Q: What does rev-vdW-DF2//r2SCAN+rVV10 give for the etch step (*O)3SnF + HF(g) + H2O(g) → (*O)2SnF2···*OH + H2O(g) (HF adding across the Sn-O back bond, with H2O as the proton's relay; Sn in place of the reacting Si atom) on α-cristobalite SiO2(101) with 4.9 single silanols per nm² (1.63 nm² cell) (remark: not checked against measurements)?
A: The total binding energy of the two coadsorbed reactants relative to the free molecules and surface (negative if bound) is -1.50 eV, the reaction energy from separated reactants to separated products is -0.72 eV, the ΔE<sub>rxn</sub> (separated reactants → separated products, best site found) is -0.81 eV, the reaction energy from separated reactants to adsorbed products is -1.53 eV and the energy required to desorb the volatile reaction product is 0.81 eV.

Q: What does r2SCAN on HSE06 geometries give for Cu on Hf's site in HfZrO4 (space group Pc) (polar orthorhombic phase, Hf and Zr in alternate (001) planes, charge 0, spin 3/2, about C1 symmetry, nucleus: Zr with 7 O at 2.03 to 2.29 Å, 3.62 Å from the atom with the most spin) (remark: hardly checked against measurements for such a metal; a lower, rearranged state exists; the isotropic part is numerically unsure by about 3 MHz; the isotropic part lacks core polarization; in a test radical the isotropic part was over 25% off the all-electron value)?
A: The a<sub>iso</sub>(⁹¹Zr) is -3.31 MHz.